{"compound": "YAg4Al2", "space_group": "I4/mmm", "method": "r2SCAN meta-GGA", "density [g/cm^3]": 7.46, "decomposition energy ΔEd (compound minus competing phases) [meV atom⁻¹]": 39, "cohesive energy (E_coh) [eV/atom]": 3.51, "density of states at the Fermi level [per eV per atom]": 0.38}
{"compound": "Ag2HgSnSe3S", "space_group": "Cm", "method": "r²SCAN+rVV10", "bulk modulus [GPa]": 41}
{"compound": "cubic antiperovskite Mg3SbN(1 1 0) slab", "method": "r2SCAN meta-GGA", "surface energy γ [J/m2]": 1.1}
{"compound": "TaMn", "space_group": "#221", "method": "r²SCAN+DMFT at 600 K with a fixed double counting, paramagnetic, with an assumed rate for phonons", "remark": "with mostly assumed scattering", "electrical resistivity ρ of the paramagnetic phase at 600 K from DMFT [μΩ-cm]": 32, "S(600 K) from paramagnetic DMFT [μV K⁻¹]": 0.0}
{"compound": "NaInS2", "space_group": "#166", "method": "Boltzmann equation in r²SCAN", "wave-like tunneling fraction of the lattice thermal conductivity at 300 K from the Boltzmann transport equation with r2SCAN [%]": 5.91, "lattice thermal conductivity anisotropy ratio κ_max/κ_min at 300 K (BTE, r2SCAN)": 1.78, "worst-direction phonon thermal conductivity kph at 300 K (Boltzmann transport, r2SCAN) [W/(m K)]": 1.89, "mean relative spectral width of the phonon modes at 300 K from Boltzmann transport theory at the r²SCAN level [%]": 3.71, "κl,avg (300 K, phonon BTE, r2SCAN) [W/(m K)]": 2.87}
{"compound": "BaZnSb2(1 0 5) slab", "space_group": "#139", "method": "r2SCAN meta-GGA", "surface energy γ [J/m2]": 0.4}
{"compound": "Rb2HgSnTe4", "space_group": "#121", "method": "HSE06 hybrid DFT", "theoretical bandgap [eV]": 1.2}
{"compound": "ordered LaI1.5Cl1.5", "space_group": "#174", "method": "Boltzmann equation in r²SCAN", "wave-like tunneling fraction of the lattice thermal conductivity at 300 K from the Boltzmann transport equation with r2SCAN [%]": 13.00, "lattice thermal conductivity anisotropy ratio κ_max/κ_min at 300 K (BTE, r2SCAN)": 2.10, "worst-direction phonon thermal conductivity kph at 300 K (Boltzmann transport, r2SCAN) [W/(m K)]": 0.61, "mean relative spectral width of the phonon modes at 300 K from Boltzmann transport theory at the r²SCAN level [%]": 3.90, "mean phonon thermal conductivity at 300 K calculated with the r2SCAN functional [W/(m K)]": 0.83}
{"compound": "BiAsO4", "space_group": "I41/a", "system": "(114) surface", "method": "r2SCAN meta-GGA", "surface energy γ [J/m2]": 0.6}
{"compound": "HgZnSeS", "space_group": "#160", "method": "derived from AMSET without the carriers' screening of phonons (r²SCAN's bands fitted to HSE06's, with spin-orbit coupling), and from the phonons' Boltzmann equation (r²SCAN)", "maximum n-type thermoelectric figure of merit at 900 K (κL scaled from 300 K)": 0.537}
{"compound": "MgCdZn2Te4", "space_group": "I-42m", "system": "(110) surface", "method": "r2SCAN meta-GGA", "surface energy γ [J/m2]": 0.3}
{"compound": "stannite-type copper magnesium tin selenide", "method": "r²SCAN+rVV10", "modulus of rigidity [GPa]": 22, "Young's modulus E [GPa]": 58}
{"compound": "MnFeAl4", "space_group": "#123", "method": "r2SCAN meta-GGA", "hyperbolic window width ΔE [eV]": 0.16, "chroma C*": 4, "lightness in CIE L*a*b* colour space": 76, "a* (redness/greenness)": -2, "b* (yellowness/blueness)": -3, "minimum ħω_p over polarizations [eV]": 0.43}
{"compound": "Sc3Zn2Al", "space_group": "#65", "system": "gap: HSE06", "method": "PBEsol, with independent particles", "absorber thickness for OD = 3 at λ = 193 nm [nm]": 39, "refractive index n of the film at 193 nm": 1.11, "extinction coefficient k of the film at 193 nm": 2.81}
{"compound": "TaGe", "space_group": "#62", "method": "r²SCAN with the coupling to phonons", "r2SCAN Sommerfeld coefficient [mJ/(mol K²)]": 8.43}
{"compound": "Na2Cu2HfS4", "space_group": "#12", "method": "HSE06 hybrid DFT", "cell volume per atom [Å^3/atom]": 19}
{"compound": "Cu2NiO4", "space_group": "#15", "method": "r²SCAN+U", "theoretical Eg (direct) [eV]": 0.59}
{"compound": "ordered Zr0.5Ti0.5C", "space_group": "#166", "method": "r2SCAN meta-GGA", "modulus of rigidity [GPa]": 175, "Young's modulus E [GPa]": 423}
{"compound": "Ag2Ga2TeS3", "space_group": "#5", "method": "r²SCAN+rVV10", "ΔHf [eV/atom]": -0.5}
{"compound": "HfAsH", "space_group": "#187", "method": "HISS", "theoretical bandgap energy Eg from HISS [eV]": 0.53, "theoretical Eg^dir − Eg (HISS) [eV]": 0.00}
{"compound": "ThMnCo4(20-21) slab", "space_group": "#187", "method": "r2SCAN meta-GGA", "surface energy γ [J/m2]": 2.0}
{"compound": "neodymium antimonide (NdSb)", "space_group": "#123", "system": "spin polarisation off", "lab value": "NdSb (NaCl type, Fm-3m): formation enthalpy -58.8 kcal/mol", "method": "r2SCAN meta-GGA", "ΔHf [eV/atom]": -1.1}
{"compound": "CuInSnS4 thiospinel(1 1 0) slab", "space_group": "#74", "method": "r²SCAN+rVV10", "surface energy γ [J/m2]": 0.6}
{"compound": "ordered Mg0.5Hg0.5Se", "space_group": "#122", "method": "r²SCAN, static, by perturbation theory", "powder average of the second-order non-linear coefficient d at zero frequency [pm/V]": 34.78, "static SHG d_max (parallel polarizations) [pm/V]": 47.51}
{"compound": "NiAsO3", "space_group": "#1", "method": "Boltzmann equation in r²SCAN", "wave-like tunneling fraction of the lattice thermal conductivity at 300 K from the Boltzmann transport equation with r2SCAN [%]": 3.73, "mean relative spectral width of the phonon modes at 300 K from Boltzmann transport theory at the r²SCAN level [%]": 1.96}
{"compound": "lithium nitride hydride (Li4NH)", "space_group": "#88", "system": "wavelength: 589", "method": "HSE06 with independent particles", "optical absorption coefficient at 589 nm (HSE06 bands) [per μm]": 0, "electronic dielectric constant ε∞ (HSE06, IPA)": 4.12, "Abbe number νd calculated with HSE06 bands": 10.3}
{"compound": "strontium hexaaluminate (SrAl12O19)", "system": "(10-10)-oriented surface", "method": "r²SCAN+rVV10", "E_vac − E_VBM [eV]": 5.7}
{"compound": "orthorhombic perovskite LaTmO3", "method": "HSE06 hybrid DFT", "lattice thermal conductivity along the most conductive direction at 300 K from the Boltzmann transport equation with HSE06 [W/(m K)]": 2.33}
{"compound": "La2SnAs", "space_group": "#63", "method": "r²SCAN+rVV10", "modulus of rigidity [GPa]": 35, "Young's modulus E [GPa]": 89}
{"compound": "CdBr", "space_group": "#12", "method": "HSE06 hybrid DFT", "theoretical Eg (direct) [eV]": 3.02, "theoretical energy gap including spin-orbit interaction [eV]": 2.90, "density [g/cm^3]": 4.37, "decomposition energy ΔEd (compound minus competing phases) [meV atom⁻¹]": 32}
{"compound": "zinc-blende AlAs", "space_group": "F-43m", "method": "TASK", "theoretical Eg,dir^TASK − Eg,fund^TASK [eV]": 1.27}
{"compound": "magnesium hafnate (MgHfO3)", "space_group": "#148", "method": "HSE06 hybrid DFT", "theoretical bandgap [eV]": 6.8}